First-principles data

| crystal | space group | system | theory | result |
|---|---|---|---|---|
| Zr3VRu4 | Im-3m | - | r2SCAN meta-GGA | crystallographic density Dx 9.194 g/cm³; mean NN distance 2.775 Å; lattice parameter a 6.409 Å; V–neighbour distance averaged over the 8 closest atoms 2.775 Å; Zr–neighbour distance averaged over the 8 closest atoms 2.775 Å |
| orthorhombic V4NbGe | Cmmm, orthorhombic | - | r2SCAN meta-GGA | crystallographic density Dx 7.156 g/cm³; mean NN distance 2.577 Å; lattice parameter a 4.274 Å; lattice parameter b 12.47 Å; unit-cell parameter c 3.216 Å; V–neighbour distance averaged over the 8 closest atoms 2.641 Å |
| tetragonal Sn2NiRuV2 | I-42d, tetragonal | - | r2SCAN meta-GGA | crystallographic density Dx 7.992 g/cm³; mean NN distance 2.513 Å; lattice parameter a 5.928 Å; unit-cell parameter c 11.80 Å; mean V-site bond distance (CN = 4) 2.564 Å |
| monoclinic Mg3BeTe3S | Cm, monoclinic | - | r2SCAN meta-GGA | crystallographic density Dx 3.717 g/cm³; mean NN distance 2.404 Å; lattice parameter a 8.540 Å; lattice parameter b 8.671 Å; unit-cell parameter c 7.275 Å; conventional unit cell angle β 124.5 deg |
| rhombohedral Cu3MgS2Te2 | R3m, rhombohedral | - | r2SCAN meta-GGA | crystallographic density Dx 5.013 g/cm³; mean NN distance 2.368 Å; lattice parameter a 3.927 Å; unit-cell parameter c 39.76 Å; mean Cu-site bond distance (CN = 4) 2.448 Å |
| trigonal InSrCsI6 | P312, trigonal | - | r2SCAN meta-GGA | crystallographic density Dx 3.789 g/cm³; mean NN distance 3.090 Å; lattice parameter a 8.091 Å; unit-cell parameter c 8.478 Å; avg. 1NN shell distance (I site) 2.951 Å |
| triclinic Pb2ZnBeSb3P | P1, triclinic | - | r2SCAN meta-GGA | crystallographic density Dx 6.400 g/cm³; mean NN distance 2.435 Å; lattice parameter a 6.107 Å; lattice parameter b 6.112 Å; unit-cell parameter c 7.486 Å; mean Pb-site bond distance (CN = 4) 2.856 Å |
| cubic GaCuRhIr | F-43m, cubic | - | r2SCAN meta-GGA | crystallographic density Dx 13.48 g/cm³; mean NN distance 2.578 Å; lattice parameter a 5.955 Å; mean Cu-site bond distance (CN = 8) 2.578 Å |
| hexagonal In2As | P63/mmc, hexagonal | - | r2SCAN meta-GGA | crystallographic density Dx 7.066 g/cm³; mean NN distance 3.021 Å; lattice parameter a 5.137 Å; unit-cell parameter c 6.264 Å; mean As-site bond distance (CN = 11) 3.208 Å |
| rhombohedral YNa2AgCl6 | R3, rhombohedral | - | DFT (PBEsol) | crystallographic density Dx 3.023 g/cm³; mean NN distance 2.651 Å; lattice parameter a 6.884 Å; unit-cell parameter c 18.28 Å; mean Ag-site bond distance (CN = 6) 2.732 Å |
| tetragonal AlCuMo | I4mm, tetragonal | - | r2SCAN meta-GGA | crystallographic density Dx 7.449 g/cm³; mean NN distance 2.619 Å; lattice parameter a 2.679 Å; unit-cell parameter c 11.59 Å; mean Mo-site bond distance (CN = 12) 2.736 Å |
| orthorhombic InNa2I3 | Immm, orthorhombic | - | r2SCAN meta-GGA | crystallographic density Dx 4.038 g/cm³; mean NN distance 3.245 Å; lattice parameter a 4.646 Å; lattice parameter b 6.734 Å; unit-cell parameter c 14.23 Å; mean In-site bond distance (CN = 6) 3.431 Å |
| cubic TiMg6O8 | Fm-3m, cubic | uniaxial strain ε = +1.5% along [001] | HSE06 hybrid DFT | crystallographic density Dx 3.550 g/cm³; mean NN distance 2.028 Å; shortest bond length from O to its first coordination sphere 1.943 Å; d_max from O to its first coordination shell 2.143 Å; mean lateral strain ε_lat -0.386 % |
| monoclinic Sn2ReTiS8 | C2/m, monoclinic | - | r2SCAN meta-GGA | crystallographic density Dx 4.538 g/cm³; mean NN distance 2.430 Å; lattice parameter a 12.43 Å; lattice parameter b 7.487 Å; unit-cell parameter c 6.817 Å; conventional unit cell angle β 122.9 deg |
| orthorhombic Sn7C3 | Imm2, orthorhombic | - | r2SCAN meta-GGA | crystallographic density Dx 6.327 g/cm³; mean NN distance 2.342 Å; lattice parameter a 3.545 Å; lattice parameter b 3.559 Å; unit-cell parameter c 36.07 Å; avg. 1NN shell distance (Sn site) 2.623 Å |
| monoclinic PtPdSr2H8 | C2/m, monoclinic | - | r2SCAN meta-GGA | crystallographic density Dx 5.439 g/cm³; mean NN distance 1.808 Å; lattice parameter a 8.222 Å; lattice parameter b 4.982 Å; unit-cell parameter c 8.226 Å; conventional unit cell angle β 118.5 deg |